First-principles data

With r²SCAN+rVV10, we obtain for RhPdB [Fdd2] a net magnetic moment μ of 0.00 Bohr magnetons per atom.
Calculations on PuCu4Ga [Cmmm] with r²SCAN yield a net magnetic moment μ of 0.93 Bohr magnetons per atom.
With r²SCAN, we obtain for Sr3Hg2 [P4/mbm] a net magnetic moment μ of 0.00 Bohr magnetons per atom.
Calculations on Ta2CCl2 [P-3m1] with r²SCAN yield a net magnetic moment μ of 0.00 Bohr magnetons per atom.
Calculations on Sr16Al24SbO48Se3 [F-43m] with r²SCAN (remark: the magnetic order is undecided) yield a net magnetic moment μ of 0.01 Bohr magnetons per atom.
With r²SCAN, we obtain for ZrNb₃Al₂C₂ [Cm] a net magnetic moment μ of 0.00 Bohr magnetons per atom.
Calculations on YCrOSe₂ [C2/m] with r²SCAN (remark: the magnetic order is undecided) yield a net magnetic moment μ of 0.00 Bohr magnetons per atom.
Calculations on PbCeN [P4/nmm] with r²SCAN yield a net magnetic moment μ of 0.00 Bohr magnetons per atom.
Calculations on Sr2IrO5 [Pnma] with r²SCAN yield a net magnetic moment μ of 0.00 Bohr magnetons per atom.
Calculations on InSbS4 [P2/m] with optB86b-vdW yield a net magnetic moment μ of 0.00 Bohr magnetons per atom.
With r²SCAN, we obtain for Ag₂P₂O₇ [C2/m] a net magnetic moment μ of 0.00 Bohr magnetons per atom.
Calculations on calcium hexaborate [P2₁/c] with r²SCAN yield a net magnetic moment μ of 0.00 Bohr magnetons per atom.
With r²SCAN, we obtain for Mg₅Au₃ [I4/mcm] a net magnetic moment μ of 0.00 Bohr magnetons per atom.
With r²SCAN0, we obtain for Ba₂₄Sr₇YbO₃₂ [R3m] a net magnetic moment μ of 0.00 Bohr magnetons per atom.
With r²SCAN+rVV10, we obtain for Ba₃Sb₂S₇ [C2/c] a net magnetic moment μ of 0.00 Bohr magnetons per atom.
With r²SCAN, we obtain for Li6Er(BO3)3 [P21/c] (remark: 4f moments left out) a net magnetic moment μ of 0.00 Bohr magnetons per atom.
Calculations on MgMnF₆ [R3̄] with r²SCAN+U (remark: the magnetic order is undecided) yield a net magnetic moment μ of 0.38 Bohr magnetons per atom.
Calculations on Bi₃AuSe₂ [Cmmm] with r²SCAN+rVV10 yield a net magnetic moment μ of 0.00 Bohr magnetons per atom.
With r²SCAN0, we obtain for Ag8Bi7RuF32 [I4/mmm] (remark: the magnetic order is undecided) a net magnetic moment μ of 0.10 Bohr magnetons per atom.
Calculations on W₃Te₂ [I4/mmm] with optB86b-vdW yield a net magnetic moment μ of 0.00 Bohr magnetons per atom.
With r²SCAN, we obtain for pyrochlore ytterbium titanate (remark: the magnetic order is undecided) a net magnetic moment μ of 0.18 Bohr magnetons per atom.
Calculations on Ca₃HgCo₁₆O₃₂ [P1] with r²SCAN+U (remark: the magnetic order is undecided) yield a net magnetic moment μ of 0.00 Bohr magnetons per atom.
Calculations on Sr4Au7Sn9 [P-4m2] with r²SCAN yield a net magnetic moment μ of 0.00 Bohr magnetons per atom.
Calculations on YZr₄N₆ [C2/m] with r²SCAN+rVV10 yield a net magnetic moment μ of 0.00 Bohr magnetons per atom.